DFT results

OH-functionalized amorphous SiO2 at 4.1 OH/nm², etch step (*O)2Si(OH)2 + H3PO4(g) → (*O)Si(OH)2(OPO(OH)2) + *OH (H3PO4 breaking the Si-O back bond; once the site has reacted with 1 H2O), at the Si atom initially coordinated to four O atoms at 1.61, 1.63, 1.63 and 1.63 Å, breaking the 1.63 Å bond, 1.45 nm² supercell by r2SCAN+rVV10 (remark: one patch of a glass that a learned potential made; one site of one small amorphous model; the surface is metastable, as it has a lower form) → Si-O distance at the transition state (a bond that the reaction forms) 1.68 Å, O-H distance at the transition state (a bond that the reaction forms) 1.39 Å, scissile O–H bond length in the transition structure 1.08 Å, scissile Si–O bond length in the transition structure 2.02 Å